Computed values

compound & symmetry & system & functional & remark & result \\
\hline
Rb$_2$PbCl$_6$ (rubidium hexachloroplumbate(IV)) & #164 & cell parameters taken from Cs$_2$PbCl$_6$ & HSE06 hybrid DFT & - & average nearest-neighbor distance ⟨d$_{NN}$⟩ 2.754 Å; average Rb-site bond length (12 nearest neighbors) 3.809 Å \\
N (elemental nitrogen) & #63 & [010] axis strained by +3%, remaining dimensions unchanged & HSE06+D3 & - & average nearest-neighbor distance ⟨d$_{NN}$⟩ 1.102 Å; shortest N nearest-neighbour distance 1.102 Å; longest center-to-vertex distance in the N coordination polyhedron 1.102 Å \\
Ni$_2$Si$_2$Sr & #139 & -3.6% (001) biaxial strain, out-of-plane dimension fixed & r2SCAN meta-GGA & - & average nearest-neighbor distance ⟨d$_{NN}$⟩ 2.427 Å; shortest Si nearest-neighbour distance 2.259 Å; longest center-to-vertex distance in the Si coordination polyhedron 2.259 Å \\
CuInMgY & #216 & cell parameters taken from MgYAgCu & r2SCAN meta-GGA & - & average nearest-neighbor distance ⟨d$_{NN}$⟩ 2.947 Å; average In-site bond length (8 nearest neighbors) 2.947 Å \\
ordered LiSrP$_{0.5}$As$_{0.5}$ & #187 & cell parameters taken from Li$_2$Ba$_2$PAs & r2SCAN meta-GGA & - & average nearest-neighbor distance ⟨d$_{NN}$⟩ 2.895 Å; average Sr-site bond length (12 nearest neighbors) 3.432 Å \\
Ag$_2$AsO$_8$PSr$_2$ & #38 & [010] axis strained by +2%, remaining dimensions unchanged & r2SCAN meta-GGA & - & average nearest-neighbor distance ⟨d$_{NN}$⟩ 1.846 Å; shortest Ag nearest-neighbour distance 2.301 Å; longest center-to-vertex distance in the Ag coordination polyhedron 2.563 Å \\
Ga$_2$Se$_3$ (digallium triselenide) & #109 & +2.4% (001) biaxial strain, out-of-plane dimension fixed & r2SCAN meta-GGA & - & average nearest-neighbor distance ⟨d$_{NN}$⟩ 2.398 Å; shortest Se nearest-neighbour distance 2.377 Å; longest center-to-vertex distance in the Se coordination polyhedron 2.494 Å \\
GePb$_2$Se$_2$Te & #156 & cell parameters taken from Pb$_2$SnSe$_2$Te & HSE06 hybrid DFT & - & average nearest-neighbor distance ⟨d$_{NN}$⟩ 2.954 Å; average Ge-site bond length (6 nearest neighbors) 3.023 Å \\
AuTa & #63 & cell parameters taken from TaPt & r2SCAN meta-GGA & - & average nearest-neighbor distance ⟨d$_{NN}$⟩ 2.702 Å; average Au-site bond length (11 nearest neighbors) 2.810 Å \\
Au$_2$GaMn & #225 & [110] axis strained by +2.4%, remaining dimensions unchanged & r2SCAN meta-GGA & - & average nearest-neighbor distance ⟨d$_{NN}$⟩ 2.769 Å; shortest Au nearest-neighbour distance 2.765 Å; longest center-to-vertex distance in the Au coordination polyhedron 2.826 Å \\
LaN$_2$Ti & #123 & cell parameters taken from LaMoN$_2$ & r2SCAN meta-GGA & - & average nearest-neighbor distance ⟨d$_{NN}$⟩ 2.186 Å; average Ti-site bond length (4 nearest neighbors) 2.021 Å \\
CuIr$_3$ & #65 & [100] axis strained by +2.4%, remaining dimensions unchanged & DFT (PBEsol) & - & average nearest-neighbor distance ⟨d$_{NN}$⟩ 2.670 Å; shortest Cu nearest-neighbour distance 2.670 Å; longest center-to-vertex distance in the Cu coordination polyhedron 2.720 Å \\
F$_6$FeLi & #148 & shear strain of +3.6% between the [0001] and [11$\bar{2}$0] directions & HSE06 hybrid DFT & - & average nearest-neighbor distance ⟨d$_{NN}$⟩ 1.774 Å; shortest F nearest-neighbour distance 1.739 Å; longest center-to-vertex distance in the F coordination polyhedron 1.740 Å \\
monoclinic PbHg2TeSSe & P2_1, no. 4 & in the CdHg2TeSSe lattice & DFT (PBEsol) & doubtful & average nearest-neighbor distance ⟨d$_{NN}$⟩ 2.571 Å \\
CuW$_5$ & #123 & cell parameters taken from Nb$_5$Cu & r2SCAN meta-GGA & - & average nearest-neighbor distance ⟨d$_{NN}$⟩ 2.792 Å; average W-site bond length (14 nearest neighbors) 3.001 Å \\
ordered PbSnS$_{1.5}$Se$_{0.5}$ & #166 & [0001] axis strained by -4.5%, remaining dimensions unchanged & r2SCAN meta-GGA & - & average nearest-neighbor distance ⟨d$_{NN}$⟩ 2.910 Å; shortest Se nearest-neighbour distance 2.958 Å; longest center-to-vertex distance in the Se coordination polyhedron 2.958 Å \\